Computed values

compound	case	functional	remark	result
hydroxylated m-HfO2(-111) with terminal and bridging OH coverages of 2.3 and 2.3 nm⁻²	Hf atom (in HHfI2O; bonded to O and 2 I, and to 3 O of the surface) of the adsorbed product of the step O-HfI3* + H2O → O-HfI2(OH)* + HI (earlier: HfI4 binds at O-H and loses I as HI), at a coverage of 0.76/nm²	PBEsol ΔSCF on r²SCAN+rVV10 geometries	its lab check passed, but had no case like this; the product may have lower forms; less sure for a transition metal in a compound	core-level Hf 4f7/2 binding-energy shift (relative to the substrate's own line) 0.51 eV
α-cristobalite SiO2(101) with 4.9 single silanols per nm²	Hf atom (in Br2HHfO; bonded to O and 2 Br, and to 2 O of the surface) of the adsorbed product of the step O-HfBr3* + H2O → O-HfBr2(OH)* + HBr (earlier: HfBr4 binds at O-H and loses Br as HBr), coverage 0.61 per nm²	HSE06 ΔSCF on r²SCAN+rVV10 geometries	not checked against measurements; the product may have lower forms; less sure for a transition metal in a compound	core-level Hf 4f7/2 binding-energy shift (relative to Hf bonded to 4 Br in gaseous HfBr4) -1.32 eV